{"compound": "hydroxylated m-ZrO2(-111) slab with 4.5 bridge-bonded OH per nm² of surface", "system": "Zr atom (in C9H17N2O3Zr; bonded to 2 N and 5 C, and to 2 O of the surface) of the adsorbed product of the step O-Zr(C5H5)(NMe2)2* + O3 → O-Zr(C5H5)(NMe2)(NMeCH2-OOOH)* (earlier: ZrCp(NMe2)3 binds at O-H and loses NMe2 as HNMe2), coverage = 0.75/nm2", "method": "HSE06 ΔSCF on r2SCAN+rVV10 geometries", "remark": "not checked against measurements; the product may have lower forms; less sure for a transition metal in a compound", "shift in Zr 3d5/2 binding energy from Zr bonded to 3 N and 5 C in gas-phase ZrCp(NMe2)3 [eV]": 0.29}